formula, symmetry, case, functional, remark, result
Zn3W3O8, "R3m, no. 160", -, r2SCAN, -, bulk modulus 204 GPa
PdSiTe, P213, (100) surface, RPBE, -, adsorption energy of H by RPBE -0.15 eV
La4CuGaP2F2, "P63/mmc, no. 194", -, r2SCAN, -, formation energy -2.08 eV per atom
AgIn5Hf2(BO3)8, P63/m, "neutral O vacancy, O-rich", r2SCAN, -, formation energy 5.79 eV
Rh7Pt3Sn2, P-3m1, -, r2SCAN, -, magnetic moment 0.00 μB per atom
Rb3B4C32, "P2/m, no. 10", nonmagnetic calculation, r2SCAN, -, formation energy -0.08 eV per atom
Al2Te2Se, "Cc, no. 9", -, r2SCAN+rVV10, -, volume 29.3 Å³ per atom
B20 RuGe, P213, (110) surface, RPBE, -, adsorption energy of H by RPBE -0.29 eV; adsorption energy of S by RPBE -1.61 eV; adsorption energy of H less that of S by RPBE 1.32 eV
Li6Ca2PbO6, "R-3, no. 148", -, r2SCAN, -, bulk modulus 94 GPa
ordered Cs0.5Rb0.5BaHfTaO6, "P-4m2, no. 115", -, r2SCAN, -, elongation of the equilibrium shape 1; flatness of the equilibrium shape 1.16; share of the equilibrium shape on its main form of face 40 %; mean surface energy of the equilibrium shape 1.05 J/m²; formation energy of a 5 nm particle -3.115 eV per atom; sphericity of the equilibrium shape 0.89
Cu2MgGeSe4, "Pmn21, no. 31", -, r2SCAN, -, volume 22.6 Å³ per atom
Li2Cu2SiTe3Se, "Pnma, no. 62", -, HSE06, -, calculated least direct gap 1.90 eV
Cu3HfTa3O12, P2/c, -, r2SCAN, the magnetic order is undecided, magnetic moment 0.11 μB per atom
La7BiAuTa7O32, P1, -, r2SCANh, -, formation energy -3.13 eV per atom
Sr3IrAsH5, "P-6, no. 174", -, r2SCAN, -, density 5.38 g/cm³; energy above competing phases 108 meV/atom; cohesive energy 3.44 eV/atom
LaCo2B2, "I4/mmm, no. 139", -, r2SCAN+rVV10, -, bulk modulus 148 GPa
KSbS2, "P21/c, no. 14", -, PBEsol, -, shear modulus 6 GPa; Young's modulus 15 GPa
NaLaMgTeO6, "P21, no. 4", (001) slab, r2SCAN, may be polar, surface energy 1.65 J/m²
CuMn3O7, "P-1, no. 2", -, r2SCAN+U, -, shear modulus 52 GPa; Young's modulus 135 GPa
Zr8Pb5C6, "R3m, no. 160", -, r2SCAN, -, volume 18.4 Å³ per atom
GeP2N4, "Pna21, no. 33", silicon replacing phosphorus, "the study of a defect (r2SCAN+rVV10, against HSE06's band edges, with one trapped carrier's self-interaction removed)", -, "defect's formation energy in mid-gap, under the growth that favours it 0.36 eV"
InGa7N8, Cm, -, r2SCAN+rVV10, -, magnetic moment 0.00 μB per atom
ordered Cs0.25K0.75, "P63/mmc, no. 194", (10-10) slab, r2SCAN, -, surface energy 0.09 J/m²
Co2GaAl, Fm-3m, -, r2SCAN+rVV10, -, bulk modulus 183 GPa